Calculated properties

magnesium aluminate spinel, Ru dopant on a Mg site by r2SCAN with HSE06 band edges (remark: less sure for a partly filled d or f shell; an unsure finite-size correction; the carriers may be the host's own; a charge may not be stable; the host's gap may be too narrow) => (3+/2+) defect level above the top of the valence band 0.80 eV, (3+/2+) defect level below the bottom of the conduction band 6.39 eV
aluminum nitride, S dopant on a N site complexed with a Li dopant on an Al site, in its lowest form at each charge by HSE06 hybrid DFT (remark: its two charges lie on unlike sites or axes; not checked against measurements) => (+/0) defect level above the top of the valence band 0.83 eV, pressure coefficient of ε(+1/0) − EV -2 meV/GPa, pressure derivative of the (+1/0) level depth below the conduction-band minimum 46 meV/GPa
InAl3As4 (P-43m, no. 215), Rh dopant on an In site, an ordered alloy by HSE06 hybrid DFT (remark: less sure for a partly filled d or f shell) => (+/0) defect level above the top of the valence band 0.61 eV, (+/0) defect level below the bottom of the conduction band 1.55 eV, (0/−) defect level above the top of the valence band 0.90 eV, (0/−) defect level below the bottom of the conduction band 1.25 eV
K adsorbed on free-standing single-layer GaSe by dielectric-dependent range-separated hybrid r2SCAN (remark: such values missed their lab check) => (+/−) defect level above the top of the valence band 2.94 eV, (+/−) defect level below the bottom of the conduction band 0.80 eV, CTL (+1/-1) w.r.t. vacuum -3.85 eV
orthorhombic germanium selenide, Bi dopant on a Se site by DD-RSH-CAM (remark: may be too deep; spin-orbit coupling matters here, and is left out; a charge may not be stable; this method missed its lab check) => (0/−) defect level above the top of the valence band 0.43 eV, (0/−) defect level below the bottom of the conduction band 0.88 eV
Al7BN8 (Cm), Ru on Al's site, an ordered alloy, on the 4b site with 4 N neighbours at a mean 1.90 Å by DD-RSH-CAM (remark: less sure for a partly filled d or f shell; a charge may not be stable; the carriers may be the host's own) => (3−/4−) defect level above the top of the valence band 5.83 eV, (3−/4−) defect level below the bottom of the conduction band 0.06 eV
PZT 50/50 (R3m, no. 160), Pt interstitial defect by G₀W₀@r2SCAN + r2SCAN relaxation energies (remark: a lower state may be missing; spin-orbit coupling matters here, and is left out; less sure for a partly filled d or f shell; a charge may not be stable; an unsure finite-size correction; the host's gap is unsure; not converged with the cell's size; not checked against measurements) => (5+/4+) defect level above the top of the valence band 0.12 eV
m-zirconia, N dopant on an O site, on the O site with 3 Zr neighbours at a mean 2.09 Å, net spin 1 μB at charge 0 and 0 μB at charge -1, in a metastable form at charge -1 by HISS (remark: one charge is never the lowest (negative U); this method missed its lab check) => (0/−) defect level above the top of the valence band 2.75 eV, (0/−) defect level below the bottom of the conduction band 3.39 eV
hexagonal lanthanum oxide, N dopant on an O site complexed with an Al dopant on a La site, in its lowest form at each charge by r2SCAN meta-GGA (remark: not checked against measurements) => (2+/−) defect level above the top of the valence band 1.51 eV, pressure coefficient of ε(+2/-1) − EV -5 meV/GPa, pressure derivative of the (+2/-1) level depth below the conduction-band minimum 7 meV/GPa
gallium nitride, F interstitial defect complexed with a Ca dopant on a Ga site, in its lowest form at each charge by DD-r2SCAN (remark: not checked against measurements) => (−/2−) defect level above the top of the valence band 1.64 eV, pressure coefficient of ε(-1/-2) − EV 8 meV/GPa, pressure derivative of the (-1/-2) level depth below the conduction-band minimum 30 meV/GPa
Zn2SnO4 (P4122), interstitial C by G₀W₀@r2SCAN + r2SCAN relaxation energies (remark: a lower state may be missing; a charge may not be stable; the host's gap may be too narrow; a doubtful quasiparticle; not converged with the cell's size; not checked against measurements) => (+/0) defect level above the top of the valence band 3.23 eV
alpha-quartz germanium dioxide, Fe interstitial defect by r2SCAN with HSE06 band edges (remark: a lower state may be missing; less sure for a partly filled d or f shell; the host's gap may be too narrow) => (2+/+) defect level above the top of the valence band 3.99 eV, (2+/+) defect level below the bottom of the conduction band 1.49 eV, (+/−) defect level above the top of the valence band 4.63 eV, (+/−) defect level below the bottom of the conduction band 0.85 eV
InAl7N8 (Cm, no. 8), Pt interstitial defect, an ordered alloy by G₀W₀@r2SCAN + r2SCAN relaxation energies (remark: a lower state may be missing; spin-orbit coupling matters here, and is left out; less sure for a partly filled d or f shell; an unsure finite-size correction; the host's gap may be too narrow; not converged with the cell's size; not checked against measurements) => (4+/2+) defect level above the top of the valence band 0.50 eV, (2+/+) defect level above the top of the valence band 1.08 eV
Mg3CdTe4 (P-43m), Cl on Te's site, an ordered alloy by HSE06 hybrid DFT (remark: spin-orbit coupling matters here, and is left out; the host's gap may be too narrow; this method missed its lab check) => (+/−) defect level above the top of the valence band 2.35 eV, (+/−) defect level below the bottom of the conduction band 0.40 eV
galena (PbS) (Fm-3m), W on Pb's site by G₀W₀@r2SCAN + r2SCAN+rVV10 relaxation energies (remark: spin-orbit coupling matters here, and is left out; less sure for a partly filled d or f shell; a charge may not be stable; not converged with the cell's size; not checked against measurements) => (4+/3+) defect level above the top of the valence band 0.60 eV
C (Fd-3m), Sn on C's site next to a vacancy of C, in its lowest form at each charge by HSE06 hybrid DFT => (0/−) defect level above the top of the valence band 2.30 eV, pressure coefficient of ε(0/-1) − EV 3 meV/GPa, pressure derivative of the (0/-1) level depth below the conduction-band minimum 3 meV/GPa
HZO (Pc, no. 7), N dopant on an O site, on the O site with 1 Hf + 2 Zr neighbours at a mean 2.11 Å, net spin 0 μB at charge +3 and 1 μB at charge +2, in a metastable form at charge +2 by HSE06 hybrid DFT (remark: it has rearranged away from the named sites) => (3+/2+) defect level above the top of the valence band 1.75 eV, (3+/2+) defect level below the bottom of the conduction band 3.87 eV
free-standing single layer of 1T-PtS2 with one adsorbed platinum atom by HSE06 hybrid DFT (remark: at one charge the adatom has sunk in, nearly as a split interstitial; the defect holds the carrier little better than the perfect sheet does; the carrier is lower when delocalised; such values missed their lab check) => (−/2−) defect level above the top of the valence band 3.26 eV, (−/2−) defect level below the bottom of the conduction band -0.57 eV, CTL (-1/-2) w.r.t. vacuum -3.76 eV
zircon (ZrSiO4), Pt interstitial defect by r2SCAN with HSE06 band edges (remark: a lower state may be missing; spin-orbit coupling matters here, and is left out; less sure for a partly filled d or f shell; an unsure finite-size correction; a charge may not be stable; the host's gap may be too narrow) => (4+/3+) defect level above the top of the valence band 1.41 eV, (4+/3+) defect level below the bottom of the conduction band 5.04 eV, (3+/2+) defect level above the top of the valence band 1.61 eV, (3+/2+) defect level below the bottom of the conduction band 4.84 eV
cubic zinc sulfide, Pd dopant on a Zn site by G₀W₀@r2SCAN + r2SCAN relaxation energies (remark: less sure for a partly filled d or f shell; the host's gap may be too narrow; not converged with the cell's size; not checked against measurements) => (−/2−) defect level above the top of the valence band 3.42 eV
beta-Si3N4 (P63/m), B on Si's site next to O on N's site, on the N site with 3 Si neighbours at a mean 1.73 Å, net spin 0 μB at charge 0 and 1 μB at charge -1 by r2SCAN meta-GGA (remark: one charge is never the lowest (negative U); this method missed its lab check) => (0/−) defect level above the top of the valence band 4.88 eV, (0/−) defect level below the bottom of the conduction band 0.11 eV
MgZnSe2 (P-4m2, no. 115), Ir dopant on a Zn site, an ordered alloy by HSE06 hybrid DFT (remark: spin-orbit coupling matters here, and is left out; less sure for a partly filled d or f shell; a charge may not be stable; the host's gap may be too narrow) => (2+/+) defect level above the top of the valence band 0.28 eV, (2+/+) defect level below the bottom of the conduction band 2.67 eV
Ag_i in amorphous La2Si2O7, mean over cells' lowest sites by r2SCAN+rVV10 on r2SCAN geometries (remark: not checked against measurements; a learned potential made the glass) => (2+/+) defect level above the top of the valence band 0.48 eV, (+/−) defect level above the top of the valence band 3.38 eV
4H-SiC (P63mc), P on Si's site next to a vacancy of C, on the hexagonal site of Si and the quasi-cubic site of C, net spin 1 μB at charge 0 and 0 μB at charge -1 by HISS (remark: this method missed its lab check) => (0/−) defect level above the top of the valence band 2.80 eV, (0/−) defect level below the bottom of the conduction band 0.88 eV
alpha-alumina, Hg dopant on an Al site, net spin 1 μB at charge +2 and 2 μB at charge +1 by r2SCAN meta-GGA (remark: one charge would lose its carrier to a band; this method missed its lab check) => (2+/+) defect level above the top of the valence band -0.10 eV, (2+/+) defect level below the bottom of the conduction band 7.25 eV
ScAl7N8 (Cm), interstitial Ag, an ordered alloy by G₀W₀@r2SCAN + r2SCAN relaxation energies (remark: a lower state may be missing; less sure for a partly filled d or f shell; the carriers may be the host's own; a charge may not be stable; the host's gap may be too narrow; not converged with the cell's size; not checked against measurements) => (2+/+) defect level above the top of the valence band 0.06 eV
2H-molybdenum diselenide, Ca dopant on a Mo site by DD-RSH-CAM => (0/−) defect level above the top of the valence band 0.26 eV, (0/−) defect level below the bottom of the conduction band 1.12 eV, (−/2−) defect level above the top of the valence band 0.94 eV, (−/2−) defect level below the bottom of the conduction band 0.45 eV
rutile SnO2 (P42/mnm), Cd on Sn's site, in its lowest form at each charge by DD-r2SCAN (remark: not checked against measurements) => (−/2−) defect level above the top of the valence band 1.87 eV, pressure coefficient of ε(-1/-2) − EV 28 meV/GPa, pressure derivative of the (-1/-2) level depth below the conduction-band minimum 26 meV/GPa
As on Se's site in free-standing monolayer 1T-HfSe2 by HSE06 hybrid DFT (remark: a shallow level, mostly set by the cell's size; depends on the cell's size; one charge is never the lowest in HSE06 (negative U); such values missed their lab check) => (0/−) defect level above the top of the valence band 0.27 eV, (0/−) defect level below the bottom of the conduction band 1.09 eV, CTL (0/-1) w.r.t. vacuum -5.87 eV
rhombohedral barium titanate, Er dopant on a Ti site by r2SCAN with HSE06 band edges (remark: the host's gap is unsure; the carriers probably lie mostly on the host's atoms; this method missed its lab check; 4f levels left out) => (+/−) defect level above the top of the valence band 0.49 eV, (+/−) defect level below the bottom of the conduction band 3.47 eV
In3AlAs4 (P-43m), interstitial Fe, an ordered alloy by HSE06 hybrid DFT (remark: a lower state may be missing; spin-orbit coupling matters here, and is left out; less sure for a partly filled d or f shell; this method missed its lab check) => (2+/+) defect level above the top of the valence band 0.76 eV, (2+/+) defect level below the bottom of the conduction band 0.28 eV
GaAl3P4 (P-43m), Re on Ga's site, an ordered alloy by r2SCAN with HSE06 band edges (remark: spin-orbit coupling matters here, and is left out; less sure for a partly filled d or f shell) => (2+/+) defect level above the top of the valence band 0.39 eV, (2+/+) defect level below the bottom of the conduction band 1.91 eV, (+/0) defect level above the top of the valence band 0.94 eV, (+/0) defect level below the bottom of the conduction band 1.37 eV, (0/−) defect level above the top of the valence band 2.16 eV, (0/−) defect level below the bottom of the conduction band 0.14 eV